Simulation summary

## Ba2ThAg2Se5 (space group C2/m), (100) surface, 19.0 Å film
r2SCAN+D3(BJ) results
calculated minimum direct energy gap: 1.301 eV

## MgLu2TiO6 (010) (space group P2_1/c), 11.1 Å film
r2SCAN+rVV10 results
calculated minimum direct energy gap: 3.494 eV